Computed values

formula; space group; system; theory; remark; calculated minimum direct energy gap [eV]; experimental value
CdZnS2; P3m1, trigonal; -; HSE06@PBE; -; 2.322; -
tungstia; Cmcm, orthorhombic; -2% uniaxial deformation along [100]; HSE06@PBE; -; 3.117; unstrained WO3 (P21/c): smallest direct gap 3.5 eV (direct optical gap, photoelectrochemical)
SnSiO4; C2; -1.5% biaxial strain in the (100) plane; DFT (PBE); -; 2.510; -
HfO2; P42/nmc; at 3 GPa; GW (G₀W₀@PBE); -; 6.503; HfO2 (phase not stated) at ambient pressure: smallest direct gap 5.9 eV
LiBr; -; sheet; HSE06@PBE; -; 6.564; -
InAl4As4Sb; Imm2; -2.4% uniaxial strain along [100]; TPSS; -; 1.034; -
BaCaZr2O6; P4/mmm, tetragonal; 2 GPa; RPBE; -; 3.556; -
KCdSb; P4/nmm, tetragonal; -; DFT (r2SCAN); doubtful: the gap is so narrow that the bands may be crossed or inverted; 0.033; -